Calculated properties

Compound  Symmetry  Theory  Remark  Result
Nb1 P2 Ti2  P4/mbm, #127  r2SCAN  -  resistivity times mean free path along worst axis 16.6 ×10⁻¹⁶ Ω m²
Ca3 Sn2  P4_32_12, #96  r2SCAN  -  volume 30.3 Å³/atom
Bi6MgO7(PO4)2  C2  r2SCAN  -  electron mass (along b) 0.47 m_e; electron mass (at 4° from the normal to the ab plane) 0.82 m_e; electron mass (at 4° from a) 2.3 m_e
Bi1 Pd5  C2/m, #12  r2SCAN  -  states at the Fermi level 0.44 per eV per atom
MgIn2Se2S2  R-3m  HSE06  -  computed band gap 2.13 eV
Mn4 Ta1 W1  F-43m, #216  r2SCAN  -  nearest neighbours (Mn–Mn) 2.41 Å; nearest neighbours (Ta–Mn) 2.83 Å; nearest neighbours (W–Mn) 2.83 Å
Cr2 Ni1 Te4  Fd-3m, #227  r2SCAN  -  log moment slope with log volume 1.00; hydrostatic bulk modulus 60.3 GPa
Ga3 Ge2 Pt1 Sr3  P-62m, #189  r2SCAN  -  computed band gap 0.00 eV
Ba1 Sr3 Zn2  C2/m, #12  r2SCAN  -  electrons per atom (filled shells, Ba 5p) 6.0; band centre from the Fermi level (filled shells, Ba 5p) -14.52 eV; electrons per atom (filled shells, Zn 3d) 10; band centre from the Fermi level (filled shells, Zn 3d) -7.36 eV
Sc4Sn2CN  P-3m1  r2SCAN  -  plasma frequency 4.23 eV; rms Fermi velocity 5.29 ×10⁵ m/s; resistivity times mean free path 18.4 ×10⁻¹⁶ Ω m²; lowest plasma frequency 1.24 eV; highest plasma frequency 5.11 eV; resistivity times mean free path along best axis 12.7 ×10⁻¹⁶ Ω m²
Cs3KNa2As2  P3m1  r2SCAN+rVV10  -  electron mass (in the ab plane) 0.17 m_e; electron mass (along c) 0.25 m_e
S7 Tb5  C2/m, #12  r2SCAN  metallic, and in good metals electrons carry most of the heat  bulk over shear modulus 2.02; longitudinal sound speed 4.77 km/s; transverse sound speed 2.60 km/s; mean sound speed 2.90 km/s; Debye temperature 303 K; minimum lattice thermal conductivity 0.68 W/(m K)
NdY2In3Se6  C2/m  r2SCAN+rVV10  -  electron density of states mass 2.5 m_e; effective density of conduction states at 300 K 9.8e+19 per cm³; distance to the next conduction band 0.17 eV; hole mass 0.23 m_e; hole density of states mass 0.25 m_e; effective density of valence states at 300 K 3.2e+18 per cm³
Ba1 Cu2 Ge2  I4/mmm, #139  r2SCAN  -  permittivity at 633 nm (ε1) 3.3; permittivity at 633 nm (ε2) 16
Bi1 S2 Ti1  P3m1, #156  r2SCAN+rVV10  -  plasma frequency 4.62 eV; rms Fermi velocity 5.27 ×10⁵ m/s; resistivity times mean free path 13.4 ×10⁻¹⁶ Ω m²; lowest plasma frequency 3.88 eV; highest plasma frequency 4.95 eV; resistivity times mean free path along best axis 12.0 ×10⁻¹⁶ Ω m²
Au11 Ge1 Sr1  C2/m, #12  r2SCAN  -  electrons per atom (filled shells, Au 5d) 9.8; band centre from the Fermi level (filled shells, Au 5d) -4.48 eV; electrons per atom (filled shells, Ge 4s) 1.7; band centre from the Fermi level (filled shells, Ge 4s) -9.05 eV; electrons per atom (filled shells, Ge 4p) 3.1; band centre from the Fermi level (filled shells, Ge 4p) -4.32 eV